Q: What does r2SCAN+U and HSE06 give for NaTiSi2O6 in P-1?
A: The strongest infrared line wavenumber is 897 cm^-1, the integrated molar absorption coefficient of the strongest IR band is 1440 km/mol, the IR intensity summed over all modes is 8416 km/mol and the frequency of the highest polar LO mode is 1164 cm^-1.

Task: estimate the r2SCAN result for BaSr11Al4O16F4 in P422.
Answer: strongest infrared line wavenumber 704 cm^-1, integrated molar absorption coefficient of the strongest IR band 4261 km/mol, IR intensity summed over all modes 19429 km/mol and frequency of the highest polar LO mode 823 cm^-1

Task: estimate the r2SCAN result for SrSnTeO6 in P312.
Answer: strongest infrared line wavenumber 527 cm^-1, integrated molar absorption coefficient of the strongest IR band 2421 km/mol, IR intensity summed over all modes 5192 km/mol and frequency of the highest polar LO mode 708 cm^-1

Task: estimate the r2SCAN result for BiAlTeO6 in P312.
Answer: strongest infrared line wavenumber 533 cm^-1, integrated molar absorption coefficient of the strongest IR band 2639 km/mol, IR intensity summed over all modes 8713 km/mol and frequency of the highest polar LO mode 756 cm^-1

Q: What does r2SCAN+rVV10 and r2SCAN give for Ag2HgSiSe3S in Cm?
A: The strongest infrared line wavenumber is 509 cm^-1, the integrated molar absorption coefficient of the strongest IR band is 624 km/mol, the IR intensity summed over all modes is 2001 km/mol and the frequency of the highest polar LO mode is 530 cm^-1.

Task: estimate the r2SCAN result for Rb2ZnH4 in Pnma.
Answer: strongest infrared line wavenumber 651 cm^-1, integrated molar absorption coefficient of the strongest IR band 1262 km/mol, IR intensity summed over all modes 7217 km/mol and frequency of the highest polar LO mode 1559 cm^-1

Q: What does r2SCAN give for MgScRhO4 in Imma?
A: The strongest infrared line wavenumber is 486 cm^-1, the integrated molar absorption coefficient of the strongest IR band is 747 km/mol, the IR intensity summed over all modes is 4908 km/mol and the frequency of the highest polar LO mode is 688 cm^-1.

Task: estimate the r2SCAN result for KHoBeF6 in P2_1/m.
Answer: strongest infrared line wavenumber 782 cm^-1, integrated molar absorption coefficient of the strongest IR band 588 km/mol, IR intensity summed over all modes 2880 km/mol and frequency of the highest polar LO mode 934 cm^-1